PBEsol ΔSCF on r2SCAN+rVV10 geometries run on bare Mo(110) slab, surface Mo atom (bonded to 10 Mo, and to 2 C and Ru of the adsorbate; 0.1 Å above the adsorbate-free surface's top heavy atom; one of 2 alike) beside intact adsorbed Ru(EtCp)2, coverage 0.89 × 10¹⁴ cm⁻² (remark: its lab check passed, but had no case like this; partly dissociated, with a bond stretched by over 18%) finished: binding energy of the Mo 3d5/2 photoemission line (zero at the Fermi level, calibrated using one measured line) = 227.86 eV, EB(Mo 3d5/2) − EB(substrate Mo 3d5/2) = -0.04 eV
LAK on r2SCAN geometries run on amorphous Ga-Zn oxide (Ga:Zn = 1:5), O atom (bonded to 4 Zn; 2.83 Å from the defect) at an O vacancy (charge +2; the missing O was bonded to 4 Zn; nearest metals Zn at 1.9 Å, Zn at 2.4 Å, Zn at 2.7 Å, Zn at 2.8 Å and Ga at 3.1 Å) (remark: such values missed their lab check; a learned potential made the glass; includes a lasting rearrangement of the glass) finished: ¹⁷O quadrupole coupling C_Q (eQV_zz/h) = 3.99 MHz
ωB97M-V/C-PCM//B3LYP-D4 run on H3PO4-induced Si–O bond scission in Si(OSiH3)2(CH3)–OSiH3 (low-k OSG cluster model) in water, explicit solvation by 3 further H2O, 1 mol dm⁻³ etchant, by an associative mechanism (remark: this method missed its lab check) finished: Gibbs energy change ΔG for forming the prereaction complex from the separated reactants at 25 °C = 29.9 kJ mol⁻¹, relative Gibbs energy of the intermediate adduct (25 °C, separated reactants taken as zero) = 95.3 kJ mol⁻¹, ΔG(separated reactants → TS2) for Si–O bond cleavage with transfer of hydrogen at 25 °C = 93.5 kJ mol⁻¹, relative Gibbs energy of the post-reaction complex (25 °C, separated reactants as zero) = 21.6 kJ mol⁻¹
HSE06 on r2SCAN geometries run on amorphous ternary oxide containing indium and zinc in a mole ratio of 1 to 1, O atom (bonded to 3 In and 1 Zn; 3.39 Å from the defect) at interstitial H (charge -1; as a hydroxyl; nearest metals In at 2.6 Å, In at 2.6 Å, Zn at 2.7 Å, In at 2.7 Å and In at 2.9 Å) (remark: such values missed their lab check; a learned potential made the glass; it may ionize in a larger cell; metals trap two of the electrons, and in HSE06 such forms are almost never as stable as charge +1) finished: ¹⁷O quadrupole coupling C_Q (eQV_zz/h) = 2.34 MHz